Calculated properties

r2SCAN+rVV10 gives a neutral C atom on Ge's site in H-covered Ge(001)-2×1 (1.28 nm² cell) an average C–host bond length in the topmost atomic layer of 2.05 Å, a mean C–host bond distance with C in the 2nd atomic layer of 2.06 Å, a mean length of the C atom's bonds to the host (in the third atomic layer (between the dimer rows)) of 2.12 Å, a mean length of the C atom's bonds to the host (in the third atomic layer (under a dimer row)) of 2.06 Å, a mean length of the C atom's bonds to the host (in the fourth atomic layer (between the dimer rows)) of 2.12 Å and a mean length of the C atom's bonds to the host (in the fourth atomic layer (under a dimer row)) of 2.08 Å.
r2SCAN+rVV10 predicts that the reaction C (adatom) + Ge (top layer) → C (top layer) + Ge (adatom) (incorporation of an adatom) on clean Si(001)-2×1 terminated by a monolayer of Ge (2.36 nm² cell) (remark: includes a rearrangement of the surface) has a mean adatom–host bond distance for carbon of 1.87 Å and an average distance from the top-layer C atom to its bonded host neighbors of 2.01 Å.
r2SCAN+rVV10 gives a neutral C atom on Si's site in H-covered Si(001)-2×1, strained by +3.0% in its plane (2.51 nm² cell) a d_avg of the C–host bonds with C in atomic layer 6 of 2.04 Å and a mean length of the C atom's bonds to the host (in the ninth atomic layer) of 2.04 Å.